First-principles data

cubic gallium phosphide, interstitial arsenic, defect charge of -1
functional: DFT-r2SCAN
on-site force constant of As (softest direction): 6.6 eV/Å²
on-site force constant of As (intermediate direction): 12.0 eV/Å²
on-site force constant of As (stiffest direction): 18.7 eV/Å²